Formula & Space group & Case & Functional & Theoretical energy band gap [eV] & experiment \\
\hline
NaNbO3 & R3m & +1.2% biaxial strain in the (11-20) plane & HSE06@PBE & 4.26 & unstrained NaNbO3 (Pbcm): band gap = 3.4 eV (photoconductivity) \\